Compound  Space group  Case  Theory  Surface energy [J/m2]
Mg3ZnO4  C2/m  (010) surface, 6.0 Å film  DFT-PBE  1.86